{"formula": "reaction Zr(CH₂)(CH₃)* → Zr(CH₃)* + CH₂* on Al-terminated D0₂₃-ZrAl₃(110)", "xc": "RPBE//rev-vdW-DF2", "remark": "this method puts whole depositions too far uphill", "energy of reaction with all species adsorbed separately [eV]": -0.11}
{"formula": "hydrogen transfer to the surface (N(CH₃)₂* → CH₃NCH₂* + H*) on Si-terminated NbSi₂(101̄2) with an initial Si adatom density of 13.7 nm⁻²", "case": "surface cell area 1.53 nm²", "xc": "RPBE//rev-vdW-DF2", "remark": "not checked against measurements; the surface itself rearranges; the layer rearranges into a higher form than its reference, and a lower one may exist; the layer rearranges into a lower form than its reference; the layer has a lower arrangement that the search missed", "energy of reaction with all species adsorbed separately [eV]": 0.32}